Mg5Au4Zn4 (I4/m) by r2SCAN meta-GGA -> resistivity times mean free path along worst axis 18.4 ×10⁻¹⁶ Ω m²
Ge2 Na3 Se6 U1 (C2/m) by r2SCAN+rVV10 shifted to the HSE06 gap -> refractive index at long wavelengths 2.93, electronic permittivity 8.57, refractive index at 589 nm 3.35, birefringence at long wavelengths 0.471, birefringence at 589 nm 0.710, onset of direct absorption at 1 per μm 1.64 eV
C12H15ClN2OS (P-1) by r2SCAN+rVV10 -> quadrupole coupling size (S) 36.7 MHz, highest NQR line (S) 19.9 MHz, field gradient Vzz (Cl) 34.3 ×10²¹ V/m², field gradient's asymmetry (Cl) 0.09, quadrupole coupling size (Cl) 67.8 MHz, highest NQR line (Cl) 33.9 MHz
Sr3Pt7Sn2 (R-3m) by r2SCAN meta-GGA -> width of hyperbolic range 0.00 eV, mean interband ε2 from 800 to 2500 nm 43